When N on O's site next to interstitial H in alpha-Al2O3 in R-3c (charge +1, spin 1/2, about C1 symmetry, nucleus: Al with 5 O at 1.82 to 2.01 Å and 1 N at 2.18 Å, 2.18 Å from the atom with the most spin) is calculated with DD-PBE0 on HSE06 geometries, the quadrupole coupling eQVzz/h of ²⁷Al is 4.83 MHz and the net spin on the atom (in its Voronoi cell) is 0.005 electrons.